transition-state theory on ωB97M-V//r2SCAN+rVV10 predicts that GeCl4 adsorbed on dehydrated amorphous SiO2 with 1.4 free OH groups per nm² and strained, exposed Si atoms (1.45 nm² of surface per supercell) (remark: not checked against measurements; one patch of a glass that a learned potential made; the slab has a lower form) has an Arrhenius parameter Ea of molecular desorption at 250 °C of 0.51 eV, a log10(k_des/s⁻¹) for molecular desorption at 150 °C of 9.8, a log10(k_des/s⁻¹) for molecular desorption at 250 °C of 11.0, a log10(k_des/s⁻¹) for molecular desorption at 350 °C of 11.8 and a log10(k_des/s⁻¹) for molecular desorption at 450 °C of 12.3. transition-state theory on rev-vdW-DF2//r2SCAN+rVV10 predicts that benzotriazole adsorbed on amorphous HfO2 with 6.7 OH per nm² (1.19 nm² cell) (remark: not checked against measurements; one patch of a glass that a learned potential made) has an Arrhenius parameter Ea of molecular desorption at 250 °C of 1.28 eV, a log10(k_des/s⁻¹) for molecular desorption at 150 °C of 3.2, a log10(k_des/s⁻¹) for molecular desorption at 250 °C of 6.1, a log10(k_des/s⁻¹) for molecular desorption at 350 °C of 8.1 and a log10(k_des/s⁻¹) for molecular desorption at 450 °C of 9.5. transition-state theory on optB88-vdW//r2SCAN+rVV10 predicts that trichloro(cyclopentadienyl)hafnium adsorbed on clean tungsten (110) surface (1.13 nm² of surface per supercell) (remark: not checked against measurements; the adsorbed molecule has a nearly broken bond) has an Arrhenius parameter Ea of molecular desorption at 250 °C of 2.65 eV, a log10(k_des/s⁻¹) for molecular desorption at 150 °C of -13.3, a log10(k_des/s⁻¹) for molecular desorption at 250 °C of -7.2, a log10(k_des/s⁻¹) for molecular desorption at 350 °C of -3.1 and a log10(k_des/s⁻¹) for molecular desorption at 450 °C of -0.2. transition-state theory on optB88-vdW//r2SCAN+rVV10 gives MoO2Cl2 adsorbed on a full inhibitor layer of methanethiol (bound by MeSH + OH* → CH3S* + H2O; 4.5 per nm²) on amorphous Al2O3 with 7.2 OH per nm² (1.11 nm² cell) (remark: not checked against measurements; one patch of a glass that a learned potential made; the slab has a lower form; with estimated vibrations) an Arrhenius parameter Ea of molecular desorption at 400 °C of 1.01 eV, a log10(k_des/s⁻¹) for molecular desorption at 250 °C of 7.5, a log10(k_des/s⁻¹) for molecular desorption at 400 °C of 9.7 and a log10(k_des/s⁻¹) for molecular desorption at 550 °C of 11.1. transition-state theory on ωB97M-V//r2SCAN+rVV10 gives H2 adsorbed on a full inhibitor layer of butanoic acid (bound by nPrCOOH + NH2* → C4H7O2* + NH3; 4.3 per nm²) on non-crystalline Si3N4 with 4.3 surface NH2 and 4.3 surface NH per square nanometer (1.16 nm² of surface per supercell) (remark: r2SCAN+rVV10 missed its lab check on layers' densities and losses; one patch of a glass that a learned potential made; the slab has a lower form) an Arrhenius parameter Ea of molecular desorption at 250 °C of 0.00 eV, a log10(k_des/s⁻¹) for molecular desorption at 150 °C of 12.7, a log10(k_des/s⁻¹) for molecular desorption at 250 °C of 12.7, a log10(k_des/s⁻¹) for molecular desorption at 350 °C of 12.7 and a log10(k_des/s⁻¹) for molecular desorption at 450 °C of 12.7. transition-state theory on rev-vdW-DF2//r2SCAN+rVV10 predicts that dicarbonyl(cyclopentadienyl)(ethyl)ruthenium adsorbed on a full inhibitor layer of bis(dimethylamino)dimethylsilane (bound by SiMe2(NMe2)2 → SiC6H17N2* + ½ H2; 1.9 per nm²), less one molecule per cell, on clean ruthenium (0001) surface (1.57 nm² of surface per supercell) (remark: not checked against measurements; with estimated vibrations) has an Arrhenius parameter Ea of molecular desorption at 250 °C of 2.05 eV, a log10(k_des/s⁻¹) for molecular desorption at 150 °C of -4.5, a log10(k_des/s⁻¹) for molecular desorption at 250 °C of 0.2 and a log10(k_des/s⁻¹) for molecular desorption at 350 °C of 3.3. transition-state theory on optB88-vdW//r2SCAN+rVV10 gives tetrakis(dimethylamido)hafnium adsorbed on a full inhibitor layer of acetic acid (bound by AcOH → C2H3O* + O* + ½ H2; 3.9 per nm²) on clean molybdenum (110) surface (1.54 nm² of surface per supercell) (remark: not checked against measurements; with estimated vibrations) an Arrhenius parameter Ea of molecular desorption at 250 °C of 0.97 eV, a log10(k_des/s⁻¹) for molecular desorption at 150 °C of 7.6, a log10(k_des/s⁻¹) for molecular desorption at 250 °C of 9.8 and a log10(k_des/s⁻¹) for molecular desorption at 350 °C of 11.3. transition-state theory on HSE06-D3(BJ)//r2SCAN+rVV10 gives MoCl5 adsorbed on a full inhibitor layer of butylphosphonic acid (bound by BuPO3H2 + OH* → PC4H10O3* + H2O; 3.4 per nm²) on amorphous TiO2 film surface with an areal OH density of 4.1/nm² (1.46 nm² of surface per supercell) (remark: not checked against measurements; one patch of a glass that a learned potential made; with estimated vibrations) an Arrhenius parameter Ea of molecular desorption at 400 °C of 0.76 eV, a log10(k_des/s⁻¹) for molecular desorption at 250 °C of 9.2, a log10(k_des/s⁻¹) for molecular desorption at 400 °C of 10.9 and a log10(k_des/s⁻¹) for molecular desorption at 550 °C of 11.9.